KAg2PSe4 in I-42m, (100) surface, 6.8 Å film by HISS => conduction band minimum below the vacuum level 3.0 eV
(0001)-oriented In2Te3 surface in R-3c, 6.7 Å thick film by LDA => conduction band minimum below the vacuum level 5.3 eV
K2TlVSe4 in I-42m, (001) surface, 19.1 Å film by PBEsol => conduction band minimum below the vacuum level 4.5 eV
Ga4SeS3 in C2/m, sheet, 2-layer slab by r2SCAN+D3(BJ) => conduction band minimum below the vacuum level 3.6 eV
HfS2Cl2 in C2/m, sheet, 2-layer slab by MS2 => conduction band minimum below the vacuum level 4.4 eV
CaFAt in P4/nmm, sheet, 3-layer slab by vdW-DF2 => conduction band minimum below the vacuum level 3.0 eV
(010)-oriented Ba2GeO2Te2 surface in P2_1/m, 12.8 Å thick film by r2SCAN => conduction band minimum below the vacuum level 3.6 eV
(010)-oriented MgHg2Te3 surface in Cc, 13.7 Å thick film by PBEsol+D3(BJ) => conduction band minimum below the vacuum level 4.1 eV